First-principles data

| formula | symmetry | case | functional | result |
|---|---|---|---|---|
| NiZnS4 | No. 14 | (010)-oriented surface, film thickness 5.7 Å | LDA | E_vac − EF 5.2 eV |
| LaNi2Si | No. 166 | (11-20)-oriented surface, film thickness 4.0 Å | PBEsol | average nearest-neighbour interatomic distance 2.407 angstrom; distance between the top and bottom atomic planes of the slab 1.980 angstrom; shortest interatomic distance 2.241 angstrom |
| HfZrSnGeO8 | Pm | - | PBE | hole effective mass (harmonic mean over directions) 1.817 m0; ΔE_mix vs. P2/m HfSn2GeO8 and P2/m HfZr2GeO8 -1.066 meV/atom |
| Ba2Te3 | No. 109 | (110)-oriented surface, film thickness 7.0 Å | rSCAN | electron affinity 3.4 eV |
| Li4NF | No. 88 | (001)-oriented surface, film thickness 9.8 Å | HSE06 | electron affinity 1.4 eV |
| W2MoSi6 | Fmmm | (100) surface, 9.1 Å film | PBE | DOS near EF (about ±0.2 eV) 0.513 states/eV per atom |
| Pd2Al | Pnma | (010) surface, 6.2 Å film | PBE | E_vac − EF 4.7 eV |
| Ti2NbAl9 | No. 12 | Hf replacing Ti, substitution level 1/6 | r2SCAN | DOS near EF (about ±0.4 eV) 0.316 states/eV per atom |